First-principles data

1. polar orthorhombic Hf$_{0.5}$Zr$_{0.5}$O$_{2}$ (space group 29) with cation-site Sc at 12.5% and compensating O vacancies on 3.12% of the O sublattice, (111) layer under equibiaxial strain of 0%, one Hf$_{14}$Zr$_{14}$Sc$_{4}$O$_{62}$ special quasi-random cell, domain-wall-free switching through Pbcm with oxygen displaced across the cation layers: r²SCAN (remark: not checked against measurements) polarisation switching barrier 184.6 meV per formula unit, total energy change on polarization reversal with the dopant configuration frozen 14.5 meV per formula unit, switched charge density along c divided by two (P$_{s}$) 73.3 μC/cm2
2. Cu at the Ru(0001)/β-Si$_{3}$N$_{4}$(0001) coincidence interface, one solute atom per 1.58 nm², with Si$_{3}$N$_{4}$ strained 2.6% and 2.6% to fit a 25:3 surface-cell match at 30° rotation: PBEsol (remark: the same calculation in r2SCAN missed its lab check; an idealized interface, with no sites tried inside the Si3N4; the fracture surfaces are metastable; includes a transfer of charge that parted faces wouldn't have) solute-induced change in the work of separation per solute atom in the Rice-Wang model, solute on the Si$_{3}$N$_{4}$ side after fracture (negative = embrittling) 0.57 eV
3. bare Co(0001) surface, surface Co atom (bonded to 9 Co, and to Cl of the adsorbate; 0.1 Å above the adsorbate-free surface's top heavy atom; one of 5 alike) beside the adsorbed product of the step AlCl3 → AlCl2* + Cl*, at a coverage of 1.19/nm²: r²SCAN ΔSCF on r²SCAN+rVV10 geometries (remark: its lab check passed, but had no case like this; the product may have lower forms; about the mean of a spin-split line) ΔBE(Co 2p3/2) vs. the substrate peak -0.14 eV, initial-state contribution to the Co 2p3/2 core-level shift relative to the substrate peak -0.15 eV, final-state relaxation term in BE(Co 2p3/2) − BE(substrate Co 2p3/2) 0.01 eV
4. HfO$_{2}$ (space group Pca2$_{1}$), tantalum atom occupying a hafnium lattice site complexed with a strontium atom occupying a hafnium lattice site, charge -2, spin 1/2, about C1 symmetry, nucleus: Hf with 7 O at 1.95 to 2.28 Å, 3.96 Å from the atom with the most spin: r²SCAN on HSE06 geometries (remark: hardly checked against measurements for such a metal; the electron may be partly the host's own; the isotropic part lacks core polarization) Hf-177 isotropic HFCC 6.45 MHz, axial part (A∥ − A$_{iso}$)/2 of the ¹⁷⁷Hf hyperfine tensor 0.46 MHz
5. short-circuited RuO$_{2}$(100)/Hf$_{0.5}$Zr$_{0.5}$O$_{2}$(001)/RuO$_{2}$(100) capacitor with a polar Pca2_1 film and O-terminated electrodes, 8 cation planes thick, ordered alloy, rutile RuO2 strained to fit the film, abrupt single-domain model, polarization counted from cubic fluorite, with 1 O added for each outermost cation at its top interface: RPBE on r²SCAN+rVV10 geometries (remark: not checked against measurements; carriers spilled into the film in r2SCAN+rVV10, so barriers and fields reflect a pinned band edge, not the interface; sensitive to spin) polarisation-induced change in mean electron barrier Δφ$_{n}$ (both interfaces, up state minus down state) 1.29 eV
6. Al(dmap)I adsorbed on Al-terminated Ni2Al3(10-11), dmap: 1-dimethylamino-2-propoxide: rev-vdW-DF2 (remark: this method missed its lab check) E$_{f}$ vs. Al(s), CH$_{4}$(g), H$_{2}$O(g), NH$_{3}$(g), HI(g) and H$_{2}$(g) 0.03 eV
7. monoclinic ZrO$_{2}$, gold atom occupying a zirconium lattice site, charge -2, spin 1/2, about C1 symmetry, nucleus: O with 4 Zr at 2.11 to 2.28 Å, 4.49 Å from the atom with the most spin: PBEsol on HSE06 geometries a$_{iso}$(¹⁷O) -4.86 MHz, electron–nuclear dipolar coupling constant T for ¹⁷O (A∥ = A$_{iso}$ + 2T) -2.00 MHz, quadrupolar coupling constant χ of oxygen-17 -0.73 MHz, Voronoi spin population of the atom 0.013 electrons
8. amorphous InGaO_x (In/Ga = 1/5), Ga atom (bonded to 4 O; 3.86 Å from the defect) at an O vacancy with one H 2.9 Å away (charge -1; as H on metal; the missing O was bonded to 4 Ga; the metals nearest to the vacant site are Ga at 1.4 Å, Ga at 1.5 Å, Ga at 2.4 Å, Ga at 3.5 Å and Ga at 3.8 Å): LAK on r²SCAN geometries (remark: such values missed their lab check; a learned potential made the glass; metals trap two of the electrons, and in HSE06 such forms are almost never as stable as charge +1) quadrupole interaction constant C_Q of the ⁷¹Ga nucleus 13.7 MHz